Simulation summary

the reaction SiH2F* → SiHF* + H* on Rh(211) by optB88-vdW//rev-vdW-DF2 (remark: the same calculation in rev-vdW-DF2 missed its lab check; a bond is so stretched that an adsorbate may be little more than its pieces) → reaction barrier measured from the adsorbed reactant 0.00 eV
the reaction SiH2N(C(CH3)(NCH(CH3)2))(CH(CH3)2)* → SiHN(C(CH3)(NCH(CH3)2))(CH(CH3)2)* + H* on Cu(111) by rev-vdW-DF2 (remark: this method missed its lab check) → reaction barrier measured from the adsorbed reactant 0.50 eV
reaction Al(CH3CH(CH2)CH3)2(Me-amd)* → Al(CH3CH(CH2)CH3)2* + Me-amd* on Al-terminated θ-CuAl2(001), Me-amd: N,N'-dimethylacetamidinate by optB88-vdW//rev-vdW-DF2 (remark: the same calculation in rev-vdW-DF2 missed its lab check; the path may rise further; only an estimate, as no saddle converged) → reaction barrier measured from the adsorbed reactant 0.99 eV, TS energy vs. gas-phase reactant -1.12 eV
reaction Al(CH3CH(CH3)O)(C2H5)* → Al(CH3CH(CH3)O)* + C2H5* on Al-terminated γ-TiAl(110) by rev-vdW-DF2 (remark: this method missed its lab check) → reaction barrier measured from the adsorbed reactant 0.86 eV
the reaction CNH2* → NH2* + C* on Ni/Si-terminated NiSi(010) (axes b < a < c) by r2SCAN+rVV10//rev-vdW-DF2 (remark: the same calculation in rev-vdW-DF2 missed its lab check) → reaction barrier measured from the adsorbed reactant 0.92 eV
the reaction RuO(tmm)* → Ru(tmm)* + O* on Ru(0001), tmm: trimethylenemethane by optB88-vdW//rev-vdW-DF2 (remark: the same calculation in rev-vdW-DF2 missed its lab check; the saddle has no imaginary mode on a rigid slab) → reaction barrier measured from the adsorbed reactant 0.39 eV
cleavage of fluorine from surface-bound WF₃, with WF₂ and F both staying adsorbed, on tetragonal WSi₂(112) terminated by silicon by r2SCAN+rVV10//rev-vdW-DF2 (remark: the same calculation in rev-vdW-DF2 missed its lab check; further bonds break past the saddle) → reaction barrier measured from the adsorbed reactant 0.07 eV
cleavage of chlorine from surface-bound SiCl₂CH₂CHCH₂, with SiClCH₂CHCH₂ and Cl both staying adsorbed, on CoSi₂(111) terminated by silicon by RPBE//rev-vdW-DF2 → reaction barrier measured from the adsorbed reactant 0.44 eV
the reaction CH* → C* + H* on Ni-terminated δ-Ni2Si(100) (axes b < a < c) by r2SCAN+rVV10//rev-vdW-DF2 (remark: the same calculation in rev-vdW-DF2 missed its lab check) → reaction barrier measured from the adsorbed reactant 1.11 eV
the reaction cyclo[CH2CH2CHCHCH]* → CpH* + H* on Al/Sc-terminated Al3Sc(111) by r2SCAN+rVV10//rev-vdW-DF2 (remark: the same calculation in rev-vdW-DF2 missed its lab check) → reaction barrier measured from the adsorbed reactant 0.39 eV
the reaction TaNBr* → TaN* + Br* on N-terminated ε-TaN(10-11) by r2SCAN+rVV10//rev-vdW-DF2 (remark: the same calculation in rev-vdW-DF2 missed its lab check) → reaction barrier measured from the adsorbed reactant 0.37 eV
the reaction SiHI2* → SiI2* + H* on Si-terminated hexagonal MoSi2(10-11) by RPBE//rev-vdW-DF2 (remark: the surface itself rearranges; an adsorbate has partly split; the saddle has no imaginary mode on a rigid slab; the barrier may be too low, as DFT didn't follow the whole path) → reaction barrier measured from the adsorbed reactant 0.08 eV
H scission step BHOC(CH₃)(CHC(CH₃)(O))* → BOC(CH₃)(CHC(CH₃)(O))* + H* on the (0001) facet of Co by rev-vdW-DF2 (remark: this method missed its lab check) → reaction barrier measured from the adsorbed reactant 0.33 eV
surface reaction Al(CH₃CH(CH₂)CH₃)(ads) → Al(ads) + CH₃CH(CH₂)CH₃(ads) on Al₃Ta(110) with Al termination by optB88-vdW//rev-vdW-DF2 (remark: the same calculation in rev-vdW-DF2 missed its lab check) → reaction barrier measured from the adsorbed reactant 0.63 eV
the reaction CH3CH2CH2* → CH3CHCH2* + H* on Ir(111) by r2SCAN+rVV10//rev-vdW-DF2 (remark: the same calculation in rev-vdW-DF2 missed its lab check) → reaction barrier measured from the adsorbed reactant 0.33 eV
reaction Al(EtCp)Cl* → Al(EtCp)* + Cl* on Al/Co-terminated CoAl(110) by rev-vdW-DF2 (remark: this method missed its lab check; the barrier may be too low, as DFT didn't follow the whole path) → reaction barrier measured from the adsorbed reactant 0.87 eV
cleavage of chlorine from surface-bound MoO₂Cl, with MoO₂ and Cl both staying adsorbed, on Mo₃Si(110) terminated by silicon by rev-vdW-DF2 (remark: this method missed its lab check) → reaction barrier measured from the adsorbed reactant 0.36 eV
decomposition of surface-bound MoOF₄ to surface-bound MoOF₃ and fluorine adatom on Mo(111) by optB88-vdW//rev-vdW-DF2 (remark: the same calculation in rev-vdW-DF2 missed its lab check; it probably has a faster way to split) → reaction barrier measured from the adsorbed reactant 0.07 eV, TS energy vs. gas-phase reactant -4.64 eV
the reaction SiF2I2* → SiFI2* + F* on Si-terminated C54-TiSi2(111) by r2SCAN+rVV10//rev-vdW-DF2 (remark: the same calculation in rev-vdW-DF2 missed its lab check; a lower path, on which other bonds change too, may exist; only an estimate, as no saddle converged) → reaction barrier measured from the adsorbed reactant 0.99 eV, TS energy vs. gas-phase reactant 0.51 eV
reaction WH2(Cp)* → WH(Cp)* + H* on W(110) by rev-vdW-DF2 (remark: this method missed its lab check) → reaction barrier measured from the adsorbed reactant 0.21 eV
Rh(C₂H₄)₂* → Rh(C₂H₄)* + C₂H₄* over the Si-terminated (011) facet of RhSi (MnP-type structure, b < a < c) by r2SCAN+rVV10//rev-vdW-DF2 (remark: the same calculation in rev-vdW-DF2 missed its lab check) → reaction barrier measured from the adsorbed reactant 0.96 eV
cleavage of oxygen from surface-bound CH₂C(CH)O, with CH₂CCH and O both staying adsorbed, on NiSi₂(111) terminated by silicon by r2SCAN+rVV10//rev-vdW-DF2 (remark: the same calculation in rev-vdW-DF2 missed its lab check) → reaction barrier measured from the adsorbed reactant 1.26 eV
cleavage of hydrogen from surface-bound SiHOCH₃, with SiOCH₃ and H both staying adsorbed, on TaSi₂(101̄2) terminated by silicon by RPBE//rev-vdW-DF2 (remark: the surface itself rearranges) → reaction barrier measured from the adsorbed reactant 0.04 eV
the reaction SiClI* → SiI* + Cl* on Si-terminated NbSi2(10-12) by optB88-vdW//rev-vdW-DF2 (remark: the same calculation in rev-vdW-DF2 missed its lab check) → reaction barrier measured from the adsorbed reactant 0.36 eV
reaction Ti(CH3NCH2)(N(CH3)2)2(Cp)* → Ti(N(CH3)2)2(Cp)* + CH3NCH2* on Al-terminated Al3Ti(110) by optB88-vdW//rev-vdW-DF2 (remark: the same calculation in rev-vdW-DF2 missed its lab check) → reaction barrier measured from the adsorbed reactant 0.54 eV
decomposition of surface-bound HCHO to surface-bound CH₂ and oxygen adatom on Pt(111) by rev-vdW-DF2 (remark: this method missed its lab check) → reaction barrier measured from the adsorbed reactant 1.49 eV, TS energy vs. gas-phase reactant 0.78 eV
the reaction SiH3SiH2SiH2* → SiH2SiH2* + SiH3* on Si-terminated ZrSi2(021) (axes c < a < b) by r2SCAN+rVV10//rev-vdW-DF2 (remark: the same calculation in rev-vdW-DF2 missed its lab check) → reaction barrier measured from the adsorbed reactant 0.53 eV
the reaction CHNH2* → CHNH* + H* on Ru/Si-terminated CsCl-type RuSi(110) by rev-vdW-DF2 (remark: this method missed its lab check) → reaction barrier measured from the adsorbed reactant 1.15 eV
formation of surface-bound methylcyclopentadienyl and SiCl₃ from adsorbed cyclo[C(CH₃)(SiCl₃)CHCHCHCH] on the Si termination of PtSi(011) (lattice constants b < a < c) by RPBE//rev-vdW-DF2 (remark: further bonds break past the saddle) → reaction barrier measured from the adsorbed reactant 1.87 eV, TS energy vs. gas-phase reactant 1.50 eV
dissociation of adsorbed C2 into 2 C adatoms on Co/Si-terminated CoSi(100) by optB88-vdW//rev-vdW-DF2 (remark: the same calculation in rev-vdW-DF2 missed its lab check; the surface itself rearranges) → reaction barrier measured from the adsorbed reactant 2.10 eV
Mo(NH₂)Br₂* → Mo(NH)Br₂* + H* on the Mo/N-terminated β-Mo₂N(001) surface by RPBE//rev-vdW-DF2 → reaction barrier measured from the adsorbed reactant 1.31 eV
reaction cyclo[C(CH3)(SiH)CHCHCHCH]* → (MeCp)* + SiH* on Sc/Si-terminated ScSi(010) (axes c < a < b) by RPBE//rev-vdW-DF2 (remark: the program warned about an electronic state) → reaction barrier measured from the adsorbed reactant 0.28 eV